DFT results

ScCuCaTe3 in P21/m, negative charge carriers (e⁻) by HSE06+SOC -> Seebeck coefficient at 300 K (doping 1e+18 per cm³) -462 μV/K, Seebeck coefficient at 300 K (doping 1e+19 per cm³) -266 μV/K, Seebeck coefficient at 300 K (doping 1e+20 per cm³) -84 μV/K
C6H12CaO14P2 in P-1, negative charge carriers (e⁻) by HSE06+SOC -> highest power factor over relaxation time (300 K) 6.3 ×10¹⁰ W/(m K² s), highest power factor over relaxation time (600 K) 10 ×10¹⁰ W/(m K² s), highest power factor over relaxation time (900 K) 11 ×10¹⁰ W/(m K² s)
germanium(IV) sulfide (GeS2) in P42/nmc, at 600 K by r²SCAN+rVV10 -> frequency below which heat is carried in 100 nm grains (50%) 87 cm-1, frequency below which heat is carried in 100 nm grains (90%) 156 cm-1
BeLuRbF6 in P21/m, at 300 K by r²SCAN -> median free path (heat carriers) 22 nm, median speed (heat carriers) 2.3 km/s, median lifetime (heat carriers) 8.1 ps
SnLi2S3 in C2/c by r²SCAN -> mean phonon frequency (Li) 222 cm-1, mean phonon frequency (Sn) 139 cm-1, mean phonon frequency (S) 221 cm-1
Sr4BaO5 in C2/m, p-type transport by HSE06+SOC -> Seebeck coefficient at 900 K (doping 1e+18 per cm³) 866 μV/K, Seebeck coefficient at 900 K (doping 1e+19 per cm³) 668 μV/K, Seebeck coefficient at 900 K (doping 1e+20 per cm³) 470 μV/K, Seebeck coefficient at 900 K (doping 1e+21 per cm³) 274 μV/K
La4SiSe2S in P2/m by r²SCAN -> electron phonon coupling lambda 0.27, three lowest branches share of lambda 10 %, superconducting temperature 0.00 K, superconducting temperature anisotropic 0.00 K, Sommerfeld coefficient with phonon enhancement 9.9 mJ/(K² mol of formula units), states of both spins at Fermi level 0.41 per eV per atom
MgTeO4 in Cmmm, at 300 K by r²SCAN -> median speed (heat carriers along the worst direction) 2.3 km/s, median lifetime (heat carriers along the worst direction) 16 ps